Computed values

| compound | symmetry | system | theory | remark | result |
|---|---|---|---|---|---|
| ScRh3 intermetallic | Pm-3m, #221 | - | r²SCAN+DMFT at 600 K with a fixed double counting | - | magnetic ions' share of the states at the poorer edge of the gap by DMFT, taken as 0 if there is no gap or a wide band sets it 0.00 % |
| GeSiS | P63/mmc, #194 | - | r²SCAN+rVV10 | - | volume 21.6 Å³ per atom |
| (1 0 0)-oriented silver diphosphide surface | P21/c, #14 | - | r2SCAN | - | surface energy 0.38 J/m² |
| NaGa4PbSb3 | P-43m | - | r²SCAN+rVV10 | - | net magnetic moment 0.00 μB per atom |
| CaCSbF | C2/m, #12 | - | r2SCAN | - | density 4.10 g/cm³; energy above competing phases 247 meV/atom; cohesive energy 4.90 eV/atom; states at Fermi level 0.07 per eV per atom |
| ZnSc2CrO6 (zinc scandium chromium oxide) | Pmc21, #26 | - | r²SCAN+U | the magnetic order is undecided | largest atomic moment 1.64 μB; magnetisation 0.21 T; lead of parallel spins over the best other order 0.0 meV per magnetic atom |
| TaGa2Ge2 (tantalum gallium germanide) | Pmma, #51 | - | r2SCAN | - | net magnetic moment 0.00 μB per atom |
| ZnMn2(PO4)2·H2O | P21/c, #14 | - | r²SCAN+U | - | calculated band gap 3.68 eV |
| Ba2NiRuTe6 (barium nickel ruthenium telluride) | C2, #5 | - | r2SCAN | - | net magnetic moment 0.00 μB per atom |
| Y2NiSnSe6 (yttrium nickel tin selenide) | Pnma, #62 | - | r2SCAN | - | net magnetic moment 0.00 μB per atom |
| Li4SrLa3V6O18 | P4/mmm, #123 | double counting: fixed, bands: pbesol, kelvin: 600 | PBEsol+DMFT at 600 K with a fixed double counting, paramagnetic | - | paramagnet's gap by DMFT 0.0 eV; mass enhancement by DMFT 2.28; electronic heat capacity coefficient γ by DMFT, per formula unit 86.1 mJ/(mol K²); paramagnet's largest lasting local moment along one axis by DMFT 1.03 μB; largest instantaneous local moment along one axis by DMFT 1.82 μB |
| NaMnScO3 (sodium manganese scandium oxide) | R3m, #160 | - | r²SCAN+U | - | volume 12.1 Å³ per atom |